DFT results

HISS run on α-Al2O3 [R-3c], interstitial N, net spin 1 μB at charge 0 and 0 μB at charge -1, in a metastable form at charge -1 (remark: such values missed their lab check) finished: PL FWHM (0 K, electron capture, initial charge 0) = 0.85 eV, emission linewidth at 0 K for hole capture by the -1 charge state = 0.83 eV